tetragonal Tl₂SeI₄ (space group I4/mmm, #139), neutral I monovacancy (VI), 28-atom supercell
functional: DFT (r2SCAN)
average displacement of first-nearest-neighbor atoms away from the defect site: -0.131 Å
largest displacement of a host atom: 0.198 Å

cubic TiAuCuIn (space group F-43m, #216), (1 1 0) facet, 9.0 Å thick
functional: hybrid DFT (HSE06)
work function φ: 4.7 eV

InGaAl3Sb5 (space group R3m), (11-20) surface, 8.8 Å film
functional: DFT (r2SCAN)
E_vac − E_CBM: 4.0 eV

monoclinic CrAlSe₃ (space group P2₁/m, #11), two-dimensional (2D) nanosheet, 1 ML
functional: revTPSS
ionization potential: 5.7 eV

Ti3In (space group Fm-3m), (110) surface, 6.9 Å film
functional: hybrid DFT (HSE06)
computed band-gap energy: 0.0 eV

orthorhombic Sc₂S₂BrI (space group Pmm2, #25), two-dimensional (2D) nanosheet, 2-layer slab
functional: HSE06+D3
cleavage energy E_cl: 0.2 J/m^2

monoclinic BaMgAl₂ (space group C2/m, #12)
functional: hybrid DFT (HSE06)
density of states within about 0.4 eV of the Fermi energy: 0.515 states/eV per atom

hexagonal Mg₃RhPd₂Ga₃ (space group P-62m, #189)
functional: DFT (r2SCAN)
length of lattice vector a: 7.299 Å
cell parameter along the c axis: 3.125 Å

CsBeCl3 (space group C2/m), (110) surface, 7.0 Å film
functional: DFT (r2SCAN)
computed band-gap energy: 6.1 eV

orthorhombic Ag₅Cu₄ (space group Fmm2, #42), (0 1 0) facet, 5.9 Å thick
functional: r2SCAN+SOC
work function φ: 4.3 eV

LaScAgGa, (110) thin film, ca. 13 Å thick, outermost gallium exchanged for tin
functional: DFT (r2SCAN)
density of states within about 0.2 eV of the Fermi energy: 0.849 states/eV per atom

trigonal W₂Al (space group P-3m1, #164), (11-20) facet, 8.9 Å thick
functional: r2SCAN+SOC
density of states within about 0.2 eV of the Fermi energy: 0.653 states/eV per atom

monoclinic SrPtPd₂As (space group C2/m, #12), substitutional Ca on the Sr site (CaSr), 1 out of 6
functional: PET-OMat-S (machine-learned potential)
substitutional energy: 0.0 eV

monoclinic YSeO₃F (space group P2₁/c, #14), substitutional Ga on the Se site (GaSe), 1 out of 4
functional: optB86b-vdW
M_tot per cell: 0.999 μB
maximum atom-resolved spin moment: 0.211 μB

hexagonal CaAu₂In (space group P6₃/mmc, #194), (10-10) facet, 12.2 Å thick
functional: v2-sregTM
work function φ: 3.5 eV

tetragonal YRhAu₂ (space group I4/mmm, #139), neutral Au-on-Rh antisite defect (AuRh), 36-atom supercell, elemental reference states
functional: PET-OMat-S (machine-learned potential)
formation energy: -0.3 eV

tetragonal CrRu₂Zn (space group P4/mmm, #123), (1 1 0) facet, 8.1 Å thick
functional: DFT (r2SCAN)
surface formation energy: 2.5 J/m^2

orthorhombic TaNbMoP₃ (space group Amm2, #38)
functional: PET-MAD-S 1.6 (machine-learned potential)
ΔH_f: -0.9 eV/atom

orthorhombic ordered Cu₂Te₀.₅Se₂.₅ (space group Pmmn, #59), substitutional I on the Se site (ISe) (next to 4 Cu), 1 out of 20
functional: hybrid DFT (HSE06)
remark: doubtful: it includes the strain energy of another functional's geometry
substitutional energy: -0.1 eV

Nb2C (space group Pnma), (010) surface, 6.1 Å film
functional: DFT-PBEsol
density of states within about 0.2 eV of the Fermi energy: 0.842 states/eV per atom

orthorhombic CsGaH₄ (space group Pnma, #62), (1 0 0) facet, 9.9 Å thick
functional: r2SCAN+rVV10+SOC
remark: doubtful: it includes the strain energy of another functional's geometry
surface formation energy: 0.2 J/m^2

monoclinic Tl₄ZrTe₄ (space group C2/m, #12), substitutional Sb on the Te site (SbTe) (next to 4 Tl and 2 Zr), 1 out of 12
functional: DFT-PBEsol
remark: doubtful
substitutional energy: 1.1 eV

cubic La₆Al₂NO (space group Fm-3m, #225), substitutional Ga on the Al site (GaAl), 1 out of 8
functional: DFT (r2SCAN)
density of states within about 0.4 eV of the Fermi energy: 0.527 states/eV per atom

Co3PtCu3 (space group R3m), (11-20) surface, 3.8 Å film
functional: DFT (r2SCAN)
net magnetization: 0.9 Bohr magnetons per atom